Simulation summary

crystal  case  theory  remark  result
c-Si  B–Al complex (B$_\text{Si}$–Al$_\text{Si}$), charge -1, spin 1/2, about C3v symmetry, nucleus: Si with 4 Si at 2.36 to 2.40 Å, 3.61 Å from the atom with the most spin, mean of 3 alike  DD-PBE0 on HSE06 geometries  probably depends on the cell's size; the isotropic part lacks core polarization  isotropic ²⁹Si hyperfine coupling a -16.9 MHz; axial ²⁹Si hyperfine coupling b (A∥ = a + 2b) -5.77 MHz
SO$_2$ adsorbed on α-cristobalite SiO$_2$(101) with 2.4 × 10¹⁴ OSiMe3 and 2.4 × 10¹⁴ OH per cm²  undissociated, 0.61 molecules/nm²  r2SCAN+rVV10  distant slab atoms move, so it may depend on the cell's size; one of several forms of this termination; at best metastable, as a reacted form is lower in r2SCAN+rVV10  deformation energy of the surface 0.13 eV; deformation energy of the adsorbate 0.01 eV; interaction energy of the deformed adsorbate and surface -0.69 eV; nonlocal dispersion term of the adsorption energy -0.26 eV; zero-point energy change on adsorption 0.04 eV; highest harmonic wavenumber of the adsorbate 1330 cm-1